DFT-PBE run on α-cristobalite SiO2 (space group P41212) (remark: doubtful: it includes the strain energy of another functional's geometry) finished: E_f = -2.77 eV per atom; vs expt.: formation enthalpy = -909.5 kJ/mol (α-cristobalite, 298 K)